r²SCAN+rVV10 run on Ga5As3Te3 (space group No. 25) finished: enthalpy of formation = -0.40 eV atom⁻¹
r²SCAN run on intermetallic Cu5AgAu2 (space group No. 55) finished: enthalpy of formation = -0.01 eV atom⁻¹
r²SCAN run on Pd6GeSb (space group No. 123) finished: PDOS(EF) of palladium 4d orbitals per eV per atom of Pd = 0.28, PDOS(EF) of germanium 4s orbitals per eV per atom of Ge = 0.028, PDOS(EF) of germanium 4p orbitals per eV per atom of Ge = 0.36, PDOS(EF) of antimony 5s orbitals per eV per atom of Sb = 0.040, PDOS(EF) of antimony 5p orbitals per eV per atom of Sb = 0.63
r²SCAN+rVV10 run on CaPbGeCl6 (space group No. 102) finished: occupation n_3p per Cl atom = 5.5, barycentre of the filled part of the Cl 3p band referenced to the valence band edge Ev = -2.46 eV
r²SCAN run on intermetallic MgAg2Zn2 (space group No. 127) finished: DOS(EF) = 0.19 per eV per atom
r²SCAN run on yttrium silver indium germanide Y3AgIn3Ge2 (space group No. 189) finished: bare Drude plasma energy = 3.28 eV, lowest bare plasma energy over all polarisations = 3.11 eV, lowest volume plasmon energy Ep = 13.36 eV, αs (opaque sample) = 43 %, luminous transmittance of a 10 nm thick film = 19 %, spectral extent of optical hyperbolicity = 0.00 eV
r²SCAN+U run on Y2FePuO8 (space group Cmmm) finished: first-neighbor distance r(Fe–O) = 1.89 Å, first-neighbor distance r(Pu–O) = 1.97 Å, first-neighbor distance r(Y–O) = 2.19 Å
r²SCAN run on zirconium cobalt zinc boride Zr2Co5ZnB2 (space group No. 127) finished: average Bader charge of Zr = 1.62 e, average Bader charge of Co = -0.39 e, average Bader charge of Zn = 0.01 e, average Bader charge of B = -0.64 e
r²SCAN run on intermetallic TiCo2Pt (space group No. 123) finished: Ti-site μ_spin magnitude (incl. SOC) = 0.58 μB, Co-site μ_spin magnitude (incl. SOC) = 1.44 μB, net spin magnetisation including spin-orbit coupling = 1.86 μB per formula unit
r²SCAN run on Co3Ir (space group Pmmn) finished: bare Drude plasma energy = 5.33 eV, lowest bare plasma energy over all polarisations = 4.91 eV, −ε1/ε2 at 633 nm = 0.07, αs (opaque sample) = 34 %, luminous transmittance of a 10 nm thick film = 10 %, spectral extent of optical hyperbolicity = 0.00 eV
r²SCAN run on intermetallic AuIn7 (space group No. 225) finished: shear modulus = 4.5 GPa, modulus of elasticity in tension = 13.0 GPa, Poisson ratio = 0.45, density = 8.41 g cm⁻³, bulk modulus (K) = 46.9 GPa, AU = 0.02
r²SCAN+rVV10 run on TaNbCSe2 (space group P3m1) finished: abs(CQ) for Nb = 21.5 MHz, highest NQR transition frequency for Nb = 3.58 MHz, zz component of the C electric-field-gradient tensor in its principal axis system = 0.15 ×10²¹ V/m², (Vxx − Vyy)/Vzz at the C site = 0.00